Calculated properties

TiNbRu2Co2 (space group Imm2); r2SCAN+rVV10; density of states N(E) averaged over approximately EF ± 0.2 eV 1.161 states/eV per atom
RbAs4N3O6 (space group P6/mmm), on the lattice of KAs4N3O6; DD-r2SCANH; strong-absorption onset (α = 10 μm⁻¹) 6.126 eV; reflectance R at λ = 589 nm 8.780 %; optical constant n at 589 nm 1.842; imaginary refractive index (589 nm) 0.000; optical constant n at 193 nm 2.436; imaginary refractive index (193 nm) 0.619